compound  space group  functional  result
Cl8Co2KTl3  P-3m1, #164  r²SCAN+U+rVV10  nearest neighbours (Co–Cl) 2.25 Å; nearest neighbours (Tl–Cl) 2.83 Å; nearest neighbours (K–Cl) 2.92 Å
CrNiTa  Amm2, #38  DFT-r2SCAN  nearest neighbours (Cr–Cr) 2.34 Å; nearest neighbours (Ni–Ni) 2.36 Å; nearest neighbours (Cr–Ni) 2.39 Å; nearest neighbours (Ta–Ni) 2.81 Å
NiZnSb  F-43m  DFT-r2SCAN  nearest neighbours (Ni–Sb) 2.55 Å; nearest neighbours (Ni–Zn) 2.55 Å
O12P4RbTb  P21/c, #14  DFT-r2SCAN  nearest neighbours (P–O) 1.48 Å; nearest neighbours (Tb–O) 2.30 Å; nearest neighbours (Rb–O) 2.90 Å
Br8Hg2Pd  C2/m, #12  r²SCAN+rVV10  nearest neighbours (Pd–Br) 2.49 Å; nearest neighbours (Hg–Br) 2.57 Å
La2Rh3Sb4Zn  P-4m2, #115  DFT-r2SCAN  nearest neighbours (Rh–Sb) 2.60 Å; nearest neighbours (Zn–Sb) 2.70 Å; nearest neighbours (La–Sb) 3.46 Å
CrNa4O4  P-1, #2  r²SCAN+U  nearest neighbours (Cr–O) 1.76 Å; nearest neighbours (Na–O) 2.28 Å
AgBr6GdNa2  C2, #5  r²SCAN+rVV10  nearest neighbours (Gd–Br) 2.83 Å; nearest neighbours (Ag–Br) 2.87 Å; nearest neighbours (Na–Br) 2.92 Å
CeMgNSb  P4/nmm, #129  DFT-r2SCAN  nearest neighbours (Ce–N) 2.34 Å; nearest neighbours (Mg–Sb) 2.83 Å
C5H8F4N2O  C2/c  r²SCAN+rVV10  nearest neighbours (C–H) 1.09 Å; nearest neighbours (N–F) 1.41 Å; nearest neighbours (C–O) 1.45 Å; nearest neighbours (C–C) 1.52 Å
C28H40N4O4  P-1  r²SCAN+rVV10  nearest neighbours (H–N) 1.04 Å; nearest neighbours (C–H) 1.08 Å; nearest neighbours (C–O) 1.26 Å; nearest neighbours (N–N) 1.26 Å; nearest neighbours (C–C) 1.38 Å
Br2IOU  C2/m, #12  r²SCAN+rVV10  nearest neighbours (U–O) 2.16 Å; nearest neighbours (U–Br) 2.64 Å; nearest neighbours (U–I) 2.87 Å